Calculated properties

With r2SCAN meta-GGA, we obtain for BiMgO6Ru (P-31c, No. 163) an avg. Bader vol. (Bi) of 13.1 Å³, an avg. Bader vol. (Mg) of 5.1 Å³, an avg. Bader vol. (Ru) of 9.7 Å³ and an avg. Bader vol. (O) of 13.2 Å³.
Calculations on AgOTeY (P4/nmm, No. 129) with r2SCAN meta-GGA yield an avg. Bader vol. (Ag) of 19.0 Å³, an avg. Bader vol. (Y) of 14.2 Å³, an avg. Bader vol. (O) of 13.5 Å³ and an avg. Bader vol. (Te) of 35.0 Å³.
Calculations on Ba3NiRu2O9 (P-3m1) with r2SCAN+U yield an avg. Bader vol. (Ba) of 20.5 Å³, an avg. Bader vol. (Ni) of 8.7 Å³, an avg. Bader vol. (Ru) of 9.7 Å³ and an avg. Bader vol. (O) of 11.6 Å³.
Calculations on Pt2RhSn2Y3Zn (Amm2, No. 38) with r2SCAN meta-GGA yield an avg. Bader vol. (Y) of 15.0 Å³, an avg. Bader vol. (Rh) of 22.0 Å³, an avg. Bader vol. (Pt) of 28.1 Å³, an avg. Bader vol. (Zn) of 17.3 Å³ and an avg. Bader vol. (Sn) of 23.0 Å³.
With r2SCAN meta-GGA, we obtain for IrSn2 (Cmce) an avg. Bader vol. (Ir) of 22.5 Å³ and an avg. Bader vol. (Sn) of 19.6 Å³.
Calculations on FeIr2Sr2 (Immm, No. 71) with r2SCAN meta-GGA yield an avg. Bader vol. (Sr) of 18.8 Å³, an avg. Bader vol. (Fe) of 18.4 Å³ and an avg. Bader vol. (Ir) of 27.9 Å³.
With r2SCAN+rVV10, we obtain for BrCrS (Pmmn, No. 59) an avg. Bader vol. (Cr) of 9.8 Å³, an avg. Bader vol. (S) of 23.0 Å³ and an avg. Bader vol. (Br) of 33.9 Å³.
With r2SCAN meta-GGA, we obtain for AlO6SbZr (P42nm, No. 102) an avg. Bader vol. (Al) of 3.3 Å³, an avg. Bader vol. (Zr) of 9.9 Å³, an avg. Bader vol. (Sb) of 8.9 Å³ and an avg. Bader vol. (O) of 13.0 Å³.